Computed values

[DFT-LDA] ordered Sn0.25Si0.75 (space group P3m1), (11-20) slab, 12.2 Å film, hydrogen-capped: ionization potential = 4.5 eV